{"compound": "Na2YAsO4", "space_group": "P2/m", "method": "vdW-DF2", "V/N [A^3/atom]": 13.8}
{"compound": "Ga4B3P7", "space_group": "R3m", "method": "GGA-PBEsol", "V/N [A^3/atom]": 16.3}
{"compound": "NbRh2Al3 intermetallic", "space_group": "P4/mmm", "system": "under biaxial strain of -1% in the (001) plane", "method": "r²SCAN", "V/N [A^3/atom]": 14.2}
{"compound": "MgSc2Pd3", "space_group": "P4/mmm", "system": "at 2.5 GPa", "method": "AM05", "V/N [A^3/atom]": 16.5}